Within PET-OMAD-S (machine-learned potential), a neutral In vacancy in Y3Pt2AgIn3 (P31m) (27-atom cell, from the pure elements) is found to have a defect formation enthalpy ΔHf of 1.18 eV.